Within r²SCAN+rVV10, thallium on the aluminum site in intermetallic YGaAl₂ in P4/mmm (1 in 16) is found to have a ΔE_sub of 0.5 eV.

Within GGA-PBEsol, antimony on the germanium site (site 3 of 4) in SnGe₂Si₄ in P1 (1 in 8) is found to have an average DOS within approximately ±0.4 eV of the Fermi level of 0.216 states/eV per atom.

The (110) face of intermetallic YScRuAg in P4mm (11.7 Å film) was studied in r²SCAN, where its average DOS within approximately ±0.2 eV of the Fermi level equals 0.661 states/eV per atom.

Within rev-vdW-DF2, Sb substituting for Te (site 2 of 2) in Pt3SSe3Te2 in Cm (1 in 12) is found to have an average DOS within approximately ±0.4 eV of the Fermi level of 0.257 states/eV per atom.

Within HSE06, CoTeS in P3m1 is found to have a theoretical band-gap energy of 0.0 eV.

Within LDA, a neutral aluminum vacancy (13-fold site) in intermetallic Ti₆Ru₇Al₁₆ in Fm-3m (29-atom cell, from the pure elements) (remark: doubtful: it includes the strain energy of another functional's geometry) is found to have a formation energy of 2.6 eV.

A neutral aluminum vacancy (site 2 of 3) in intermetallic Ti₂Cu₃Al₃ in Pmmm (32-atom cell, from the pure elements) was studied in r²SCAN+D3(BJ)-ATM, where its formation energy equals 2.6 eV.

Within GGA-PBEsol, a 2D sheet of strontium dithionate in R3 (2 layers) is found to have an ionization potential of 8.2 eV.